| compound | space group | functional | remark | E_f [eV atom⁻¹] |
|---|---|---|---|---|
| ZrMo3N2 | #38 | RPA@r2SCAN | - | -0.49 |
| Cd5HgZn2Se8 | #156 | AM05 | doubtful: it includes the strain energy of another functional's geometry | -0.54 |
| B2 VRu | Pm-3m | vdW-DF-cx | - | -0.24 |
| Sr2OI2 | #72 | r2SCAN+D3(BJ) | doubtful: it includes the strain energy of another functional's geometry | -2.59 |